Simulation summary

According to DFT (r2SCAN), ZnHgV2O7 (C2/m) (C2 order with 67% unlike pairs) has a hole mass (harmonic mean over directions) of 2.037 m_e, a median energy of the optical transitions of 5.746 eV and an energy relative to the C2 order with 100% unlike pairs of 2.464 meV/atom.
According to PET-OMAD-S (machine-learned potential), CuSr (I4/mmm) has an energy relative to the P63/mmc structure of 106.5 meV/atom.